Simulation summary

Compound & System & Method & Remark & Quadrupole coupling C_Q of ⁷¹Ga [MHz] \\
\hline
amorphous form of Ga2O3 & Ga atom (bonded to 4 O; 3.26 Å from the defect) at interstitial H (charge -1; as H on metal; nearest metals Ga at 1.6 Å, Ga at 2.5 Å, Ga at 3.0 Å, Ga at 3.2 Å and Ga at 3.3 Å) & HSE06 on r2SCAN geometries & such values missed their lab check; a learned potential made the glass; usually not the lowest form at this charge; includes a lasting rearrangement of the glass & 5.9 \\
amorphous In-Ga oxide (In:Ga = 1:5) & Ga atom (bonded to 5 O; 3.56 Å from the defect) at an O vacancy holding one H (charge -1; as H on metal; the missing O was bonded to 4 Ga; nearest metals Ga at 1.4 Å, Ga at 1.8 Å, Ga at 2.3 Å, Ga at 2.5 Å and Ga at 3.3 Å) & HSE06 on r2SCAN geometries & such values missed their lab check; a learned potential made the glass; it may ionize in a larger cell; metals trap two of the electrons, and in HSE06 such forms are almost never as stable as charge +1; the sign means little, as η is near 1 & -23.8 \\
amorphous gallium-zinc oxide (5:1 Ga:Zn) & Ga atom (bonded to 6 O at 1.89 to 2.12 Å), defect-free, melt-quenched sample 8 & HSE06 on r2SCAN geometries & such values missed their lab check; a learned potential made the glass; the sign means little, as η is near 1 & -17.0 \\